Simulation summary

monoclinic ZrO2 (P21/c), Cl on O's site next to La on Zr's site, charge -1, spin 1/2, on the O site with 3 Zr at a mean 2.09 Å, about C1 symmetry, nucleus: Zr with 6 O at 2.05 to 2.30 Å and 1 Cl at 2.49 Å, with the most spin by r²SCAN on HSE06 geometries (remark: not checked against measurements; the sign means little, as η is near 1) => quadrupolar coupling constant of ⁹¹Zr 37.7 MHz
orthorhombic Ta3N5, interstitial platinum atom, atoms exchanged with reservoirs of the pure elements by HSE06 (remark: a lower state may be missing; a hybrid suits this metal reservoir poorly; not checked against measurements) => formation energy with the Fermi level at midgap 0.72 eV, energetically most favorable charge state, Fermi level halfway between VBM and CBM 2 e, defect formation energy at the valence band maximum (q = +4) -1.63 eV, defect formation energy at the valence band maximum (q = +2) -1.55 eV, defect formation energy at the valence band maximum (q = 0) 1.48 eV